1. B2AsSb in P-4m2, [100]–[001] shear strain: +3%: GW (G₀W₀@HSE06) calculated bandgap 1.42 eV
2. LaAu5 in P6/mmm: DFT-r2SCAN cell volume per atom 21.1 Å3/atom
3. LaIrCuZn in R3m: DFT-PBEsol single-crystal elastic constant C13 60.82 GPa, single-crystal elastic constant C33 133.1 GPa, single-crystal elastic constant C44 25.09 GPa, ν_VRH 0.337, longitudinal acoustic velocity (polycrystalline average) 3.719 km s⁻¹, polycrystalline shear wave velocity 1.845 km s⁻¹
4. LuScB2O6 in R-3, uniaxially strained by +0.5% along [0001]: DFT-PBEsol (remark: without LO-TO splitting) maximum zone-center phonon frequency (no LO-TO splitting) 1228 cm⁻¹
5. ordered PbS0.25Se0.25Te0.5 in Pm: r2SCAN+rVV10 ρ_calc 7.777 g cm⁻³, nearest-neighbor distance averaged over all atoms 2.955 Å, lattice parameter along the a axis 4.527 Å, unit cell dimension b 4.424 Å, c lattice constant 12.74 Å, conventional unit cell angle β 90.66 degrees
6. ordered Ge0.5Si2Sn0.5C2 in I-4: vdW-DF2 polycrystalline shear wave velocity 5.310 km s⁻¹, Debye temperature from elastic wave velocities 719.9 K
7. YBi3Se4F4 in P3m1: HSE06+D3(BJ) single-crystal elastic constant C33 28.85 GPa, single-crystal elastic constant C44 24.41 GPa, frequency of the highest optical mode at Γ in the computed cell 387.6 cm⁻¹, BiSeF–YSeF mixing energy (P3m1 endmembers as reference) -16.11 meV per atom, ν_VRH 0.266, longitudinal acoustic velocity (polycrystalline average) 3.103 km s⁻¹
8. Ti2Se3 in R-3c, +0.5% biaxial strain in the (0001) plane: DFT-PBEsol (remark: without LO-TO splitting) maximum zone-center phonon frequency (no LO-TO splitting) 309 cm⁻¹
9. MgAu2ZnSn in P3m1: DFT-PBEsol cell volume per atom 19.6 Å3/atom
10. WS2O in P6/mmm: DFT-PBEsol Debye temperature from elastic wave velocities 424.9 K
11. Hg6MgS2Se5 in R3m: DFT-r2SCAN (remark: without LO-TO splitting) maximum zone-center phonon frequency (no LO-TO splitting) 295 cm⁻¹
12. GdGeO in C2/m, on the lattice of GdSiO: DFT-PBEsol nearest-neighbor distance averaged over all atoms 2.326 Å, ⟨d_NN⟩ (Ge site, 3-fold coordination) 2.458 Å
13. SrCd2As2O8 in R-3: DFT-r2SCAN frequency of the highest optical mode at Γ in the computed cell 873.8 cm⁻¹
14. TlSbTe2 in R3m: DFT-PBEsol formation enthalpy -0.18 eV per atom
15. Al2BP2As in I-4m2, -0.8% biaxial strain in the (001) plane: DFT-r2SCAN strain perpendicular to the (001) plane 0.551 %
16. MgZrZn2 in Amm2: DFT-PBEsol ν_VRH 0.283, longitudinal acoustic velocity (polycrystalline average) 4.918 km s⁻¹, polycrystalline shear wave velocity 2.708 km s⁻¹, Debye temperature from elastic wave velocities 345.5 K